Simulation summary

Calculations on Cu3 La1 (Pnma) with DFT (r2SCAN) yield an average volume per atom of 18 Å^3/atom.